Computed values

DFT (PBEsol) gives tetragonal BaO6SrZr2 in P4/mmm (remark: doubtful: it includes the strain energy of another functional's geometry) a formation energy from the elements of -3.4 eV/atom.